Calculated properties

Formula & Symmetry & Functional & Average volume per atom [Å3/atom] \\
\hline
Au2Sn & I4/mmm & PET-OMAD-S (machine-learned potential) & 19.3 \\